Calculated properties

orthorhombic HfO2(100) slab supported on non-crystalline SiO2, Hf atom (bonded to 7 O at 2.03 to 2.24 Å; 6.3 Å into the orthorhombic HfO2 from the interface) in a stack
functional: HSE
remark: one small model of the interface
intrinsic-atomic-orbital (IAO) charge of Hf (ground state): 1.56 e